{"compound": "AlN", "system": "pair made of a B substitutional on Al and a N vacancy (B_Al–V_N), charge 0, spin 1/2, about Cs symmetry, nucleus: Al with 3 N at 1.89 to 1.90 Å, 3.36 Å from the atom with the most spin", "method": "PBEsol on HSE06 geometries", "²⁷Al nuclear quadrupole coupling constant (NQCC) [MHz]": 8.46, "net unpaired spin inside the atomic Voronoi polyhedron [electrons]": 0.061}